DFT results

formula, space group, system, theory, remark, result
zinc-blende InAs, F-43m, "Te on As's site, charge +1", PBEsol, the host's gap nearly or wholly closes in this functional, isotropic on-site force constant of Te 6.4 eV/Å²
diamond cubic Si, Fd-3m, "Te on Si's site, charge +1, 1 unpaired electron", PBEsol, "from a small supercell, whose images affect the defect strongly; sensitive to a small gap between the defect's levels", smallest eigenvalue of the on-site force-constant matrix of Te 8.1 eV/Å²; intermediate principal value of the onsite force-constant tensor Φii of the tellurium atom 8.1 eV/Å²; largest eigenvalue of the on-site force-constant matrix of Te 8.8 eV/Å²